Calculated properties

With the RPA on formation and cohesion (on r²SCAN's orbitals), we obtain for hexagonal Ni2Fe3Mn3Zr4 [P-6m2] (remark: from hcp Zr and α-Mn) an ACFDT-RPA formation energy of -0.22 eV/atom. With the RPA on formation and cohesion (on r²SCAN's orbitals), we obtain for CaCu5-type Ni5La an ACFDT-RPA formation energy of -0.24 eV/atom. In the lab, Ni5La (P6/mmm) shows a formation enthalpy of -158.9 kJ/mol (CaCu5 type). With the RPA on formation and cohesion (on r²SCAN's orbitals), we obtain for orthorhombic CuTe an ACFDT-RPA formation energy of -0.10 eV/atom and a cohesive energy E_coh from ACFDT-RPA of 2.83 eV/atom. In experiments on CuTe (Pmmn), the formation enthalpy is -6 kcal/mol (298 K) and the cohesive energy is 578 kJ/mol (heats of formation). With the RPA on formation and cohesion (on r²SCAN's orbitals), we obtain for AlB2-type TaB2 [P6/mmm] an ACFDT-RPA formation energy of -0.66 eV/atom and a cohesive energy E_coh from ACFDT-RPA of 7.08 eV/atom. Experimentally, it has a formation enthalpy of -50 kcal/mol (298 K) and a cohesive energy of 502.9 kcal/mol, or 7.269 eV per atom (derived from formation enthalpy at 298 K). With the RPA on formation and cohesion (on r²SCAN's orbitals), we obtain for tetragonal Nb5Ba2O9 [P4/mmm] an ACFDT-RPA formation energy of -2.76 eV/atom and a cohesive energy E_coh from ACFDT-RPA of 6.54 eV/atom. Calculations on monoclinic Ta2Sc5N8 [C2/m] with the RPA on formation and cohesion (on r²SCAN's orbitals) yield an ACFDT-RPA formation energy of -1.74 eV/atom and a cohesive energy E_coh from ACFDT-RPA of 6.68 eV/atom. With the RPA on formation and cohesion (on r²SCAN's orbitals), we obtain for hexagonal Tc2Mo2C3 [P-6m2] an ACFDT-RPA formation energy of -0.12 eV/atom and a cohesive energy E_coh from ACFDT-RPA of 6.95 eV/atom. With the RPA on formation and cohesion (on r²SCAN's orbitals), we obtain for orthorhombic Ti2BN [Cmcm] (remark: from hcp Ti) an ACFDT-RPA formation energy of -1.33 eV/atom. With the RPA on formation and cohesion (on r²SCAN's orbitals), we obtain for orthorhombic NbThC2 [Pnma] an ACFDT-RPA formation energy of -0.52 eV/atom. Calculations on L12 Au3Li with the RPA on formation and cohesion (on r²SCAN's orbitals) yield an ACFDT-RPA formation energy of -0.33 eV/atom and a cohesive energy E_coh from ACFDT-RPA of 3.15 eV/atom. Calculations on rhombohedral In4BiTe3 [R-3m] with the RPA on formation and cohesion (on r²SCAN's orbitals) yield an ACFDT-RPA formation energy of -0.25 eV/atom and a cohesive energy E_coh from ACFDT-RPA of 2.63 eV/atom. With the RPA on formation and cohesion (on r²SCAN's orbitals), we obtain for tetragonal Pt3W [I4/mmm] an ACFDT-RPA formation energy of -0.28 eV/atom and a cohesive energy E_coh from ACFDT-RPA of 6.57 eV/atom. Calculations on zinc-blende BeSe [F-43m] with the RPA on formation and cohesion (on r²SCAN's orbitals) yield an ACFDT-RPA formation energy of -1.04 eV/atom and a cohesive energy E_coh from ACFDT-RPA of 3.82 eV/atom. Measurements on BeSe (F-43m) find a cohesive energy of 725 kJ/mol (heats of formation). Calculations on trigonal Sc6K2S9 [P-31m] with the RPA on formation and cohesion (on r²SCAN's orbitals) yield an ACFDT-RPA formation energy of -2.06 eV/atom. With the RPA on formation and cohesion (on r²SCAN's orbitals), we obtain for Pt7Zn [Fm-3m] an ACFDT-RPA formation energy of -0.21 eV/atom and a cohesive energy E_coh from ACFDT-RPA of 5.23 eV/atom. With the RPA on formation and cohesion (on r²SCAN's orbitals), we obtain for Sc2Co3Al9 [C2/c] (remark: from ferromagnetic hcp Co) an ACFDT-RPA formation energy of -0.54 eV/atom. With the RPA on formation and cohesion (on r²SCAN's orbitals), we obtain for cubic Pt3Li [Pm-3m] an ACFDT-RPA formation energy of -0.39 eV/atom and a cohesive energy E_coh from ACFDT-RPA of 4.94 eV/atom. With the RPA on formation and cohesion (on r²SCAN's orbitals), we obtain for YScSb [P4/nmm] an ACFDT-RPA formation energy of -1.00 eV/atom and a cohesive energy E_coh from ACFDT-RPA of 4.64 eV/atom. Calculations on orthorhombic Ni7Te4 [Immm] with the RPA on formation and cohesion (on r²SCAN's orbitals) yield an ACFDT-RPA formation energy of 0.00 eV/atom and a cohesive energy E_coh from ACFDT-RPA of 3.51 eV/atom. Calculations on monoclinic Ni7Nb2 [C2/m] with the RPA on formation and cohesion (on r²SCAN's orbitals) yield an ACFDT-RPA formation energy of -0.20 eV/atom and a cohesive energy E_coh from ACFDT-RPA of 5.05 eV/atom. With the RPA on formation and cohesion (on r²SCAN's orbitals), we obtain for Th2CAs [R-3m] an ACFDT-RPA formation energy of -0.93 eV/atom. Calculations on tetragonal Ti4Sr3K2O11F2 [I4/mmm] with the RPA on formation and cohesion (on r²SCAN's orbitals) (remark: from hcp Ti) yield an ACFDT-RPA formation energy of -3.28 eV/atom. With the RPA on formation and cohesion (on r²SCAN's orbitals), we obtain for hexagonal Al3ReLu2 [P6_3/mmc] an ACFDT-RPA formation energy of -0.47 eV/atom and a cohesive energy E_coh from ACFDT-RPA of 4.74 eV/atom. Calculations on rhombohedral NbHf2YC2N2 [R-3m] with the RPA on formation and cohesion (on r²SCAN's orbitals) yield an ACFDT-RPA formation energy of -1.41 eV/atom and a cohesive energy E_coh from ACFDT-RPA of 7.37 eV/atom.